Computed values

HfNiGe (F$\bar{4}$3m), neutral nickel vacancy (VNi), 24-site supercell, all Δμ = 0 relative to the elemental phases / r2SCAN / defect formation energy: 1.69 eV
Si3C (P-3m1), neutral C-on-Si antisite (next to 3 C), 32-atom cell, Si-rich / PET-MAD-S 1.6 (machine-learned potential) / defect formation energy: 3.76 eV
TaNi$_{3}$ (Pm$\bar{3}$n), neutral tantalum on the nickel site (TaNi), 32-atom cell, Ni-rich growth conditions / PET-OMat-S (machine-learned potential) / defect formation energy: 2.99 eV
SrRh$_{6}$GeAs$_{3}$ (P$\bar{6}$m2), neutral rhodium vacancy (VRh) (12-fold site), 33-site supercell, all Δμ = 0 relative to the elemental phases / r2SCAN / defect formation energy: 1.10 eV
CdO (P63mc), neutral O vacancy (site 2 of 2), 32-atom cell, O-rich / LDA (remark: doubtful: it includes the strain energy of another functional's geometry) / defect formation energy: 2.82 eV
Cd$_{5}$ZnS$_{5}$Te (P3m1), neutral sulfur vacancy (VS) (site 2 of 5), 36-site supercell, all Δμ = 0 relative to the elemental phases / r²SCAN+D4 / defect formation energy: 3.35 eV
BaCu$_{2}$GeS$_{4}$ (P3$_{1}$21), neutral copper vacancy (VCu), 24-site supercell, all Δμ = 0 relative to the elemental phases / BEEF-vdW (remark: doubtful: it includes the strain energy of another functional's geometry) / defect formation energy: 0.72 eV
TaNb6Pd (I4/mmm), neutral Pd-on-Ta antisite, 32-atom cell, from the pure elements / PET-MAD-S 1.6 (machine-learned potential) / defect formation energy: -0.97 eV
Nb$_{3}$WAl$_{2}$C$_{2}$ (P3m1), neutral native tungsten interstitial ($\mathrm{W_{i}}$), 32-site supercell, all Δμ = 0 relative to the elemental phases / MACE-MPA-0 (machine-learned potential) / defect formation energy: 2.68 eV
Sr$_{2}$AlBiO$_{6}$ (P2$_{1}$/c), neutral oxygen vacancy (VO) (site 2 of 3), 40-site supercell, all Δμ = 0 relative to the elemental phases / MACE-MPA-0 (machine-learned potential) / defect formation energy: 1.47 eV
Mn2Pd4InSn (R-3m), neutral In vacancy, 32-atom cell, from the pure elements / HSE06 (remark: doubtful: it includes the strain energy of another functional's geometry) / defect formation energy: 2.29 eV
Al$_{5}$NP$_{4}$ (I$\bar{4}$), neutral nitrogen on the phosphorus site (NP), 30-site supercell, all Δμ = 0 relative to the elemental phases / rMS-RPBEl (remark: doubtful: it includes the strain energy of another functional's geometry) / defect formation energy: -0.11 eV
ordered Cd$_{0.75}$Hg$_{0.25}$Te (P3m1), neutral cadmium vacancy (VCd) (site 3 of 3), 32-site supercell, all Δμ = 0 relative to the elemental phases / LDA (remark: doubtful: it includes the strain energy of another functional's geometry) / defect formation energy: 2.58 eV
LaFe3B4O12 (R32), neutral Fe vacancy, 40-atom cell, from the pure elements / LDA (remark: not the ground state; doubtful: it includes the strain energy of another functional's geometry) / defect formation energy: 5.76 eV
In$_{3}$AlP$_{3}$As (Cm), neutral fluorine interstitial ($\mathrm{F_{i}}$), 32-site supercell, all Δμ = 0 relative to the elemental phases / HSE06 (remark: doubtful: it includes the strain energy of another functional's geometry) / defect formation energy: -1.91 eV
rhombohedral Y$_{2}$Fe$_{17}$N$_{3}$, neutral iron vacancy (VFe) (site 2 of 4), 44-site supercell, all Δμ = 0 relative to the elemental phases / PBEsol / defect formation energy: 1.68 eV
LaFe$_{4}$Al$_{8}$ (I4/mmm), neutral aluminum vacancy (VAl) (10-fold site), 26-site supercell, all Δμ = 0 relative to the elemental phases / PBEsol / defect formation energy: 2.71 eV
Zr$_{2}$NbMoS$_{8}$ (Imm2), neutral sulfur vacancy (VS) (site 1 of 4), 24-site supercell, all Δμ = 0 relative to the elemental phases / r²SCAN+SOC (remark: doubtful: it includes the strain energy of another functional's geometry) / defect formation energy: 2.75 eV
Ir$_{4}$Co (C2/m), neutral iridium vacancy (VIr), 30-atom cell, Co-rich growth conditions / PBEsol (remark: doubtful: it relaxed to a cell whose proportions differ from the given one's by over 8%) / defect formation energy: 2.19 eV
tetragonal scandium rhodium zinc boride Sc₂Rh₅ZnB₂ (P4/mbm), neutral B on the Zn site, 40-atom host supercell, chemical potentials taken from the elemental phases / r²SCAN+SOC (remark: doubtful: it includes the strain energy of another functional's geometry) / defect formation energy: 1.35 eV
YSc$_{2}$N$_{3}$ (P$\bar{3}$m1), neutral scandium on the yttrium site (ScY), 24-site supercell, all Δμ = 0 relative to the elemental phases / LAK (remark: doubtful: it includes the strain energy of another functional's geometry) / defect formation energy: -0.61 eV
Ti$_{6}$CuAl (P$\bar{6}$m2), neutral titanium vacancy (VTi) (site 1 of 2), 24-site supercell, all Δμ = 0 relative to the elemental phases / HSE06 (remark: doubtful: it includes the strain energy of another functional's geometry) / defect formation energy: 2.01 eV
Sr$_{4}$Fe$_{3}$IrSi$_{4}$ (P$\bar{4}$m2), neutral silicon vacancy (VSi) (next to 4 Fe), 24-site supercell, all Δμ = 0 relative to the elemental phases / PBEsol / defect formation energy: 3.57 eV
ordered Sc$_{0.5}$Al$_{0.5}$N (Pm), neutral nitrogen vacancy (VN) (site 1 of 8), 32-site supercell, all Δμ = 0 relative to the elemental phases / r2SCAN / defect formation energy: 5.14 eV
IrCoGa$_{2}$ (Fm$\bar{3}$m), neutral iridium on the gallium site (IrGa), 32-site supercell, all Δμ = 0 relative to the elemental phases / r2SCAN / defect formation energy: 1.52 eV
TaCuAl$_{2}$ (P4/mmm), neutral copper on the aluminum site (CuAl), 32-site supercell, all Δμ = 0 relative to the elemental phases / LDA (remark: doubtful: it includes the strain energy of another functional's geometry) / defect formation energy: 0.61 eV
ThCr2Si2-type BaRu$_{2}$As$_{2}$, neutral ruthenium vacancy (VRu), 25-site supercell, all Δμ = 0 relative to the elemental phases / r2SCAN / defect formation energy: 1.16 eV
Mg$_{2}$Pb$_{3}$S$_{4}$Se (C2/m), neutral lead vacancy (VPb) (next to 3 S and 3 Se), 30-site supercell, all Δμ = 0 relative to the elemental phases / LDA (remark: doubtful: it includes the strain energy of another functional's geometry) / defect formation energy: 2.04 eV
CsTlO$_{2}$ (R$\bar{3}$m), neutral thallium vacancy (VTl), 28-site supercell, all Δμ = 0 relative to the elemental phases / r2SCAN / defect formation energy: 6.13 eV
Y$_{4}$Au$_{3}$Zn (Pmm2), neutral gold vacancy (VAu) (site 2 of 3), 32-site supercell, all Δμ = 0 relative to the elemental phases / r2SCAN / defect formation energy: 2.31 eV
BaPdSn (P213), neutral Sn interstitial, 24-atom cell, from the pure elements / BLYP (remark: doubtful: it includes the strain energy of another functional's geometry) / defect formation energy: 2.06 eV
SrGe$_{2}$O$_{5}$ (P$\bar{1}$), neutral hydrogen interstitial ($\mathrm{H_{i}}$), 48-site supercell, all Δμ = 0 relative to the elemental phases / r2SCAN / defect formation energy: 1.76 eV